compound; space group; case; method; remark; smallest-magnitude principal value of the ⁴⁷Ti hyperfine tensor [MHz]; intermediate-magnitude principal value of the ⁴⁷Ti hyperfine tensor [MHz]; principal titanium-47 hyperfine parameter of greatest magnitude [MHz]; a_iso^core(⁴⁷Ti) [MHz]
anatase TiO2; I4_1/amd, tetragonal; N atom occupying an O lattice site, charge +2, spin 1/2, about Cs symmetry, nucleus: Ti with 5 O at 1.84 to 2.09 Å and 1 N at 1.97 Å, 1.97 Å from the atom with the most spin; DFT-HSE06; this charge is never the stable one; 3.72; 3.92; 4.50; -1.38